Computed values

Within HSE06, substitutional sodium on the silicon site (Na_Si) in 3C-SiC is found to have a (0/1-) defect level above the top of the valence band of 1.64 eV and a (0/1-) defect level below the bottom of the conduction band of 0.59 eV.
Within rev-vdW-DF2, single In vacancy in a freestanding InSe monolayer (remark: one charge is never the lowest in HSE06 (negative U); such values missed their lab check) is found to have a (1+/0) defect level above the top of the valence band of 0.35 eV, a (1+/0) defect level below the bottom of the conduction band of 1.11 eV, a (+1/0) charge transition level relative to the vacuum level of -5.80 eV, a (0/1-) defect level above the top of the valence band of 0.62 eV, a (0/1-) defect level below the bottom of the conduction band of 0.84 eV and a (0/-1) charge transition level relative to the vacuum level of -5.54 eV.
A substitutional calcium impurity (Ca_C) in cubic diamond (C) was studied in HSE06 (remark: not converged with the cell's size; the host's gap may be too narrow), where its (1-/2-) defect level above the top of the valence band equals 3.86 eV and its (1-/2-) defect level below the bottom of the conduction band equals 1.44 eV.
Hf on Si's site in diamond cubic Si in Fd-3m was studied in DD-RSH-CAM (remark: not converged with the cell's size; spin-orbit coupling matters here, and is left out; less sure for a partly filled d or f shell; a charge may not be stable), where its (2+/1+) defect level above the top of the valence band equals 0.05 eV, its (2+/1+) defect level below the bottom of the conduction band equals 1.04 eV, its (1+/0) defect level above the top of the valence band equals 0.16 eV and its (1+/0) defect level below the bottom of the conduction band equals 0.93 eV.